Within r²SCAN on r²SCAN+rVV10 geometries, a C atom (in C4H12NSi; bonded to 2 H, N and C; one of 2 alike) of the adsorbed product of the step O-H* + SiH2(NEt2)2 → O-SiH2(NEt2)* + HNEt2 on (101)-oriented α-cristobalite SiO2 with a single-silanol surface concentration of 4.9 × 10¹⁴ cm⁻² (adsorbate coverage of 0.61 per nm²) (remark: the product may have lower forms) is found to have a ground-state partial charge on C from Bader analysis of 0.43 e, a C Bader charge (core-hole state, incl. hole charge) of -0.75 e, an adsorbate's uptake of Bader electrons in response to core ionisation (overstates the charge transfer) of 0.08 and a CLS_max − CLS_min for C 1s over like atoms (initial state) of 0.24 eV. Within ωB97M-V//ωB97X-D3(BJ), gaseous BiOCl (name: chlorooxobismuth) (remark: not checked against measurements) is found to have a vertical IE of 9.92 eV, an AIE of 9.50 eV, a VEA of 1.87 eV, an adiabatic EA of 2.14 eV and a vertical detachment energy of the anion of 2.27 eV. Within RPBE, L21 InNi2Sc is found to have a cell parameter a of 6.3487 Å. Within r2SCAN meta-GGA, carbon at an interstitial site (C_i) in Al7ScN8 [Cm] (atomically ordered alloy) (remark: the spin is unsure; a lower state may be missing) is found to have an unpaired-electron count n_unp at a net charge of -2 of 0.0, an on-site magnetic moment of C in the +3 charge state, integrated over the PAW sphere of 0.34 Bohr magnetons, an on-site magnetic moment of C in the +1 charge state, integrated over the PAW sphere of 0.19 Bohr magnetons, an on-site magnetic moment of C in the 0 charge state, integrated over the PAW sphere of 0.53 Bohr magnetons and an on-site magnetic moment of C in the -1 charge state, integrated over the PAW sphere of 0.12 Bohr magnetons. N-for-O substitution with extra F near the interface of a-SiO2 capping a-InGaZnO4 (model 2) (6.4 Å deep in a-InGaZnO4, measured from interface 1) was studied in r2SCAN meta-GGA (remark: one site in one model; a metastable level in HSE06; the glass itself may hold the carrier; its depth differs with its charge; the same calculation in HSE06 missed its lab check), where its thermodynamic transition level ε(-1/-2) relative to the valence band maximum of amorphous InGaZnO4 equals 0.22 eV. the SiH2 + rearranged NSi2H6⁺ + 2e⁻ channel in the electron ionization of gas-phase SiH2(NSi2H6) was studied in B2GP-PLYP-D3(BJ)//ωB97X-D3(BJ) (remark: not checked against measurements), where its Eth (thermochemical, 0 K) equals 9.55 eV. Within r²SCAN+rVV10, R-type 2L-WSe2 in a sliding-induced stacking transition from AbA BcB to AbA CaC (P⊥ = 4 GPa, sites bottom → top, anions uppercase) (remark: not checked against measurements) is found to have a lattice constant (fixed at the monolayer value) of 3.303 Å, a change in the potential step ΔV = V(vacuum above) − V(vacuum below) of 189.4 mV, a 2D switchable OOP polarization (half the absolute change in dipole moment per area) of 0.838 pC/m, a barrier height along the sliding path of 37.66 meV per unit cell, an activation energy per unit area for layer sliding of 3.986 meV/Å² and a maximum lateral force per unit area during interlayer sliding of 1046 MPa. Within r²SCAN + T-matrix and Boltzmann transport, a gallium-on-tin substitution (GaSn) in tetragonal rutile tin(IV) oxide (charge state -1, free-carrier scattering neglected, directionally averaged) (remark: this method missed its lab check on dopants that give free carriers; the defect's scattering is probably a little low) is found to have a defect concentration for a 10% reduction in lattice thermal conductivity at 300 K of 1.3e+20 cm^-3. oxygen-deficient ferroelectric o-phase HfO2 (Pca2_1), uncompensated, O-site vacancy fraction 1.56% ((001) film, ε_biaxial = 0%, Hf32O63 per cell) was studied in r²SCAN+rVV10, where its mean atomic charge of Hf from Bader analysis equals 2.69 e and its mean atomic charge of O from Bader analysis equals -1.37 e. Within detailed balance with unit sticking on rev-vdW-DF2, adsorbed H2O on Si-terminated Mo5Si3(110) (remark: this method missed its lab check on binding energies) is found to have a desorption rate constant at 200 °C, log10(k/s⁻¹) of 11.1, a desorption rate constant at 300 °C, log10(k/s⁻¹) of 11.7 and a desorption rate constant at 400 °C, log10(k/s⁻¹) of 12.2. Within HSE06 ΔSCF on r²SCAN+rVV10 geometries, a surface Al atom (bonded to 4 O; 3.1 Å below the adsorbate-free surface's top heavy atom) beside reacted Mo(NMe2)4 (turned into C8H25MoN4 (with H from the slab, on O)) on amorphous Al2O3 with 7.2 OH per nm² (coverage 0.90 per nm²) (remark: its lab check passed, but had no case like this; one small patch, and a learned potential made the glass; the surface is metastable, as it has a lower form; its calibration, in a metal, may not carry over; other products may be lower) is found to have an Al 2p3/2 core ionization energy (relative to the vacuum level of the surface with no adsorbate, calibrated using one experimental peak) of 79.43 eV. Within LAK with a full core hole on r²SCAN geometries, an O atom (neighbours Ga at 1.91 Å (which has 5 O), Ga at 2.08 Å (5 O), In at 2.18 Å (6 O), In at 2.19 Å (6 O)) in amorphous indium gallium zinc oxide with an atomic ratio of In:Ga:Zn = 3:1:1 (pristine, quenched model 1, 1 eV broadening, energies calibrated against the measured ZnO peak) (remark: such values missed their lab check; a learned potential made the glass) is found to have an O K-edge onset energy (σ = 0.25 Mb) of 532.59 eV, a center of gravity of the O K-edge absorption from 528 to 548 eV of 538.49 eV, an O K-edge XAS peak position (1st of 2 peaks) of 534.5 eV and an energy of the 2nd of 2 maxima in the oxygen K-edge X-ray absorption spectrum of 539.0 eV. the 180° domain wall on (10-10) in wurtzite Al0.917Mg0.056Ta0.028N (the zigzag inversion boundary IDB*, one random arrangement of 216 sites) was studied in HSE06 on r²SCAN+rVV10 geometries (remark: not checked against measurements), where its domain-wall energy equals 229 mJ/m² and its mean domain-wall motion barrier (rigid planar wall, one step) equals 522 mJ/m². (Zn, Mo)-codoped w-GaN with Zn on 6.25% and Mo on 2.08% of cation sites (zero pressure, one Ga44Zn3MoN48 SQS, single-domain state) was studied in r2SCAN meta-GGA (remark: not checked against measurements), where its piezoelectric coefficient e33 equals 0.70 C/m2, its piezoelectric coefficient e31 equals -0.42 C/m2, its piezoelectric coefficient e15 equals -0.26 C/m2 and its e31,f equals -0.60 C/m2. One He atom in amorphous Al2SiO5 (at one cell's bottleneck, in a ring of 3 Al, 3 Si and 6 O atoms, centred 1.84 Å from the nearest atom of the undisturbed glass, closest contact He to O 2.15 Å) was studied in PBE0-D3(BJ) on r²SCAN+rVV10 geometries (remark: not checked against measurements; a learned potential made the glass), where its permeation barrier (highest point on the lowest-barrier path through the glass, relative to the free gas) equals 0.83 eV and its percolation barrier for diffusion through the glass, measured from the deepest site equals 0.88 eV. Ge on Ga's site next to interstitial H in wurtzite GaN [P63mc] (net spin 1 μB at charge +1 and 0 μB at charge 0, in a metastable form at charge +1) was studied in HSE06 hybrid DFT (remark: one charge is never the lowest (negative U); the pair isn't bound at some charges), where its generalized coordinate change ΔQ, charge states +1/0 equals 2.25 amu^½ Å and its largest atom displacement on changing charge state, +1/0 equals 0.30 Å. Nitrogen at an interstitial site (N_i) in rhombohedral diantimony tritelluride was studied in HSE06 hybrid DFT (remark: this charge state isn't settled), where its shortest N–Te separation, defect charge -1 equals 2.05 Å and its shortest N–Sb separation, defect charge -3 equals 2.07 Å. tetragonal (P42/nmc) ZrO2 with In on 6.25% of the cation sites and Nb on 6.25% of the cation sites (stress-free, one quasi-random Zr28In2Nb2O64 cell) was studied in HSE06 hybrid DFT (remark: not checked against measurements), where its shortest cell edge in the pseudocubic setting equals 5.073 Å, its intermediate pseudo-cubic cell parameter equals 5.081 Å and its long-axis lattice parameter of the pseudocubic cell equals 5.234 Å. Within LAK on r²SCAN geometries, an O atom (of a hydroxyl; neighbours In at 2.18 Å (which has 5 O), In at 2.19 Å (5 O); H at 0.982 Å; 0.98 Å from the defect) at interstitial H (charge +1; as a hydroxyl; nearest metals In at 2.6 Å, In at 2.6 Å, In at 3.0 Å, In at 3.1 Å and In at 3.2 Å) in amorphous indium gallium zinc oxide with an atomic ratio of In:Ga:Zn = 10:1:1 (remark: such values missed their lab check; a learned potential made the glass; includes a lasting rearrangement of the glass; the sign means little, as η is near 1) is found to have a ¹⁷O quadrupole coupling constant (C_Q) of 5.55 MHz and an EFG tensor asymmetry of 0.95. A manganese-on-silicon substitution (MnSi) in 4H-carborundum (4H polytype, charge -2, spin 5/2, on the hexagonal site of Si, about C3v symmetry, nucleus: C with 4 Si at 1.87 to 1.91 Å, 4.79 Å from the atom with the most spin, mean of 3 alike) was studied in PBEsol on HSE06 geometries, where its isotropic HFCC for ¹³C equals 1.82 MHz, its anisotropic ¹³C HFC A_aniso (A∥ = A_iso + 2A_aniso) equals 0.25 MHz and its atomic spin population (Voronoi partitioning) equals 0.007 electrons. Within harmonic transition-state theory on r²SCAN+rVV10//rev-vdW-DF2, the reaction AlH(N(CH3)3)* → Al(N(CH3)3)* + H* on Ir(111) (remark: the same calculation in rev-vdW-DF2 missed its lab check on barriers; a bond is so stretched that an adsorbate may be little more than its pieces) is found to have a log10 kf(200 °C) in s⁻¹ of 11.9, a log10 kf(300 °C) in s⁻¹ of 12.1 and a log10 kf(400 °C) in s⁻¹ of 12.3. Within r²SCAN+rVV10, a free-standing (001) slab of polar orthorhombic (Pca21) Hf0.5Zr0.5O2 with 6 cation layers (polar axis c, Hf and Zr in alternate planes, with 2 × (O replaced by NH) on each face per 26 Å² cell, faces named by its polarization as cut) (remark: not checked against measurements; the film left that phase as it relaxed, and what it became depends on the search) is found to have a relaxation of the metal-layer spacing d_1,2 compared with the bulk crystal (first layer on the positive side of the polarization) of 0.5 %, a relaxation of the metal-layer spacing d_2,3 compared with the bulk crystal (first layer on the positive side of the polarization) of 4.1 %, a relaxation of the metal-layer spacing d_3,4 compared with the bulk crystal (first layer on the positive side of the polarization) of 3.7 %, a relaxation of the metal-layer spacing d_4,5 compared with the bulk crystal (first layer on the positive side of the polarization) of 4.1 % and a relaxation of the metal-layer spacing d_5,6 compared with the bulk crystal (first layer on the positive side of the polarization) of 0.5 %. Within DLPNO-CCSD(T)/CBS//B3LYP-D4 plus ωB97M-V/SMD solvation, the aqueous cleavage of the Si-N bond of Si(NH2)3-N(SiH3)2 (a cluster model of silicon nitride) by F⁻ (3 further explicit waters, etchant at 1 mol/L, associative path) (remark: this method missed its lab check; the change with temperature is unreliable; ωB97M-V's Si-N barriers are far below those from measured etch rates) is found to have a log10 of the reaction rate per bond in 1/s from the Eyring equation at 80 °C with 1 M etchant of -1.9. a regular Si-Si bond with added H near the interface of nitrided SiO2 on Si(001) (d_int = 1.2 Å (in Si, from interface #1)) was studied in r2SCAN meta-GGA (remark: one site in one model; not checked against measurements), where its E(products) − E(reactants) for passivation by atom exchange with molecular H2, with εF at silicon midgap equals 0.53 eV. Hf0.5Zr0.5O2:Ba (Pca2₁, 3.12% cation-site substitution, 1.56% of O sites vacant for charge balance) ((111) thin film under -1% epitaxial strain, equal biaxial, one Zr16Hf15BaO63 SQS supercell, single-domain, Cartesian 1 along the longest lattice vector of the polar cell, 3 along +P with fluorite as the zero of polarization) was studied in DFT-LDA (remark: not checked against measurements), where its elastic stiffness constant C44 equals 90 GPa, its elastic stiffness constant C55 equals 95 GPa and its elastic stiffness constant C66 equals 127 GPa. cubic zinc-blende GaN with 4.17% of the cations substituted by Zn and 4.17% by Ti (relaxed lattice parameters and positions (zero stress), one Ga44Zn2Ti2N48 SQS, no configurational averaging) was studied in r²SCAN+rVV10, where its ECN of Ga equals 4.0, its d_mean(Ga), bond length equals 1.944 Å, its ECN of Ti equals 4.0, its d_mean(Ti), bond length equals 1.923 Å, its ECN of Zn equals 4.0 and its d_mean(Zn), bond length equals 2.013 Å. Within r²SCAN-D4/SMD//B3LYP-D4, the aqueous cleavage of the Si-C bond of Si(OH)3-CH3 (a cluster model of a low-k organosilicate) by water (3 further explicit waters, in pure water, associative path) (remark: this method missed its lab check; the change with temperature is unreliable) is found to have a lg(k/s⁻¹) per bond from Eyring theory in pure H2O at 80 °C of -16.1 and a lg(k/s⁻¹) per bond from Eyring theory in pure H2O at 160 °C of -12.6. Within r²SCAN+rVV10, a pseudomorphic Ru film on the bare W-terminated WC(0001) surface is found to have a lattice misfit of the film to the substrate, relative to the film's own hcp (0001) (positive = film under tensile strain) of 7.8 %. The reaction Si-H* + MoOCl4 → Si-Cl* + MoHOCl3 on Si(100)-(2×1), with one H on each dimer atom (1.18 nm² cell) was studied in optB88-vdW//r²SCAN+rVV10 (remark: not checked against measurements), where its final-state energy with products adsorbed, relative to reactants at infinite separation equals -0.61 eV, its overall reaction energy, separated reactants to separated products equals -0.20 eV and its ΔE_des (gaseous product) equals 0.41 eV. Within harmonic transition-state theory on optB88-vdW//rev-vdW-DF2, the loss of one Cl atom from adsorbed SiH3Cl to the W(110) surface, leaving SiH3* and Cl* (remark: the same calculation in rev-vdW-DF2 missed its lab check on barriers; it probably has a faster way to split; only an estimate, as no saddle converged) is found to have a log10 kf(200 °C) in s⁻¹ of 10.9, a log10 kf(300 °C) in s⁻¹ of 11.3, a log10 kf(400 °C) in s⁻¹ of 11.6, a log10 of the reverse reaction rate per site in s⁻¹ at unit coverages and 300 °C of 4.6 and a log10 of the reaction probability per incident gas molecule at 300 °C of 0.0. Within RPBE ΔSCF on r²SCAN+rVV10 geometries, an N atom (bonded to 2 C and Si) of intact adsorbed SiH3(NiPr2) on Mo(110) with half a monolayer of O adsorbed at three-fold hollows in a (2×1) pattern (adsorbate coverage of 0.89 per nm²) (remark: its lab check passed, but had no case like this; at best metastable, as a reacted form is lower; the hole is probably overscreened in this small cell) is found to have a N 1s core-level binding energy (CLBE, Fermi-level reference, aligned to one measured peak) of 398.33 eV. Within rev-vdW-DF2//r²SCAN+rVV10, the reaction O-H* + MoCp2H2 → O-MoH(C5H5)2* + H2 (MoCp2H2 = bis(cyclopentadienyl)dihydridomolybdenum) on hydroxylated monoclinic ZrO2(-111), with 4.5 bridging OH per nm² (1.33 nm² cell) (remark: r2SCAN+rVV10 missed its lab check on barriers; includes a rearrangement of the surface) is found to have a transition-state energy relative to the adsorbed state of 1.88 eV.